Calculated properties

## Zr₂Co₃Al (space group No. 194)
PBEsol results
remark: doubtful: the average over energy may be far from the value at the Fermi level itself, and can even change the other way
DOS within ~0.4 eV of EF: 0.969 states/eV per atom

## NbW₃S₆Se₂ (space group No. 38)
r2SCAN+D3(BJ) results
DOS within ~0.4 eV of EF: 0.209 states/eV per atom

## TiNiGe (space group No. 189)
HSE06 results
DOS within ~0.4 eV of EF: 0.378 states/eV per atom
Voigt–Reuss–Hill shear modulus: 84.98 GPa
polycrystalline Young's modulus (Hill): 219.3 GPa
elastic constant C11: 263.1 GPa
elastic constant C12: 112.7 GPa
elastic constant C13: 139.9 GPa

## ZrAuGe₂ (space group No. 123), Pd dopant on an Au site, 1/8 substitution
r2SCAN+SOC results
DOS within ~0.4 eV of EF: 0.419 states/eV per atom

## Mg₃Y₃CuSi₂ (space group No. 189)
HSE06 results
DOS within ~0.4 eV of EF: 0.258 states/eV per atom

## W₂NCl₈ (space group No. 2), S dopant on a Cl site (site 4 of 4), 1/24 substitution
HSE06 results
remark: doubtful: the average over energy may be far from the value at the Fermi level itself, and can even change the other way
DOS within ~0.4 eV of EF: 0.212 states/eV per atom

## TiCo₂Pt (space group No. 123), Au dopant on a Pt site, doped with 25% gold
HSE06 results
remark: doubtful: it relaxed to a cell whose proportions differ from the given one's by over 8%
DOS within ~0.4 eV of EF: 0.364 states/eV per atom
spin polarization near the Fermi level: -13.86 %
net magnetic moment of the simulation cell (spin only): 7.943 μ_B
largest on-site spin moment: 1.804 μ_B

## Ru2Co2PtAl5 (space group P4mm), neutral Al vacancy (site 2 of 5), 40-atom cell
r2SCAN results
DOS within ~0.4 eV of EF: 0.522 states/eV per atom
spin polarization near the Fermi level: -5.28 %
largest on-site spin moment: 0.533 μ_B

## GaAlNAs (space group No. 17)
HSE06 results
DOS within ~0.4 eV of EF: 0.116 states/eV per atom

## Ca₃Ag₂Zn (space group No. 65)
SG4 results
DOS within ~0.4 eV of EF: 0.715 states/eV per atom

## Nb₃WV₂C₆ (space group No. 6), Zr dopant on a Nb site (site 3 of 3), 1/6 substitution
r2SCAN results
DOS within ~0.4 eV of EF: 0.409 states/eV per atom

## NbZn₂Ga (space group No. 123), neutral Nb-on-Ga antisite defect, supercell size: 32 atoms
HSE06 results
DOS within ~0.4 eV of EF: 0.225 states/eV per atom

## Y₄CNO₂ (space group No. 139), neutral Y monovacancy (next to 1 C, 1 N and 4 O), supercell size: 32 atoms
rSCAN results
DOS within ~0.4 eV of EF: 0.109 states/eV per atom

## Pt₅Cu₇ (space group No. 156)
r2SCAN results
DOS within ~0.4 eV of EF: 0.494 states/eV per atom

## MgLaAgSi₂ (space group No. 119)
LDA results
DOS within ~0.4 eV of EF: 0.412 states/eV per atom

## Sr₅InGa₅ (space group No. 187), neutral native Sr interstitial, supercell size: 33 atoms
PBEsol results
DOS within ~0.4 eV of EF: 0.503 states/eV per atom

## HfTaNb₆ (space group No. 38)
WC results
DOS within ~0.4 eV of EF: 1.388 states/eV per atom

## rock-salt TaC
optPBE-vdW results
DOS within ~0.4 eV of EF: 0.328 states/eV per atom

## YCu₆Ga₆ (space group No. 12)
SG4 results
DOS within ~0.4 eV of EF: 0.258 states/eV per atom

## YIrSi (space group No. 62)
vdW-DF-cx results
DOS within ~0.4 eV of EF: 0.441 states/eV per atom

## Ca₄La (space group No. 166)
r2SCAN results
DOS within ~0.4 eV of EF: 1.267 states/eV per atom

## Nb₅Cr (space group No. 65), neutral H interstitial, supercell size: 24 atoms
PBEsol results
DOS within ~0.4 eV of EF: 1.130 states/eV per atom

## HfScGe₂Sb₂ (space group No. 74)
LDA results
DOS within ~0.4 eV of EF: 0.465 states/eV per atom

## Ni4Cu2Ag2InSn3 (space group Imm2)
PBEsol results
DOS within ~0.4 eV of EF: 0.495 states/eV per atom
energy of mixing ΔE_mix (reference states: Ni₂CuAgIn₂ and Ni₂CuAgSn₂, both in space group Amm2): -10.37 meV per atom

## ordered WVS₃.₅Se₀.₅ (space group No. 1), Cr dopant on a vanadium site (site 1 of 2), 1/4 substitution
rVV10 results
DOS within ~0.4 eV of EF: 0.367 states/eV per atom
spin polarization near the Fermi level: -21.77 %
net magnetic moment of the simulation cell (spin only): 0.699 μ_B
largest on-site spin moment: 1.317 μ_B

## Mg₃Y₄Co₂ (space group No. 10)
HSE06 results
DOS within ~0.4 eV of EF: 0.565 states/eV per atom

## Sr2PtNSb (space group P4/mmm)
mBEEF results
DOS within ~0.4 eV of EF: 0.272 states/eV per atom

## D019 MoRh3 (space group P63/mmc)
r2SCAN results
DOS within ~0.4 eV of EF: 0.764 states/eV per atom

## ordered CaPd₂Sn₀.₅Si₁.₅ (space group No. 115), As dopant on a Sn site, 1/4 substitution
BLYP results
DOS within ~0.4 eV of EF: 0.477 states/eV per atom

## rock-salt TiC (space group No. 225), Pd dopant on a Ti site, 1/16 substitution
PBEsol results
DOS within ~0.4 eV of EF: 0.169 states/eV per atom

## Ba₂CaFeO₆ (space group No. 225)
PBEsol results
DOS within ~0.4 eV of EF: 0.549 states/eV per atom
spin polarization near the Fermi level: -41.53 %
largest on-site spin moment: 2.199 μ_B

## Ta₂PdSe₆ (space group No. 12)
r2SCAN results
DOS within ~0.4 eV of EF: 0.149 states/eV per atom